Calculated properties

InGaZnO4 [R3m], -1.5% biaxial strain in the (11-20) plane by PBEsol -> E_strained − E_unstrained 4.059 meV/atom, mean in-plane stress (negative in compression) -3.512 GPa
ordered HgSe0.2Te0.8 [I-4m2], strained +3.6% in shear between [001] and [110] by PET-OMat-S (machine-learned potential) -> E_strained − E_unstrained 3.002 meV/atom, shear stress 0.737 GPa
MnFe4 [C2/m], (001) in-plane biaxial strain of +1.2% by MEAM (force field) -> E_strained − E_unstrained 3.429 meV/atom, mean in-plane stress (negative in compression) 3.792 GPa
C10H10F6ClN2P [C2/m], strained +1.5% in shear between [100] and [010] by r²SCAN+D3(BJ) -> E_strained − E_unstrained 0.009 meV/atom, shear stress 0.019 GPa